First-principles data

- gallium monophosphide, gallium-site technetium, charge -1, spin 1/2, about C3v symmetry, nucleus: Tc with 4 P at 2.29 to 2.33 Å, part of the defect and with the most spin: HSE (remark: transition-metal guests' couplings missed their lab check; the orbital term is left out, and may be large) principal ⁹⁹Tc hyperfine value (smallest in size) 92.8 MHz, principal ⁹⁹Tc hyperfine value (middle in size) -225 MHz, principal ⁹⁹Tc hyperfine value (largest in size) -225 MHz, core-polarization part of the isotropic ⁹⁹Tc hyperfine coupling -39.7 MHz